Q: What does rev-vdW-DF2 give for Co(0001) with adsorbed CCHCCHCO?
A: The Bader net charge Q_ads is -1.45 e, the ΔΦ (after minus before adsorption) at one adsorbate per 0.85 nm² is -0.25 eV and the wavenumber of the stiffest harmonic adsorbate mode is 2994 cm^-1.

Q: What does rev-vdW-DF2 give for HCOOH adsorbed on Rh(111) precovered with 6.0 Cl per nm² (1.01 nm² cell)?
A: The Bader net charge Q_ads is 0.02 e, the ΔΦ_ads is -0.45 eV and the wavenumber of the stiffest harmonic adsorbate mode is 3029 cm^-1.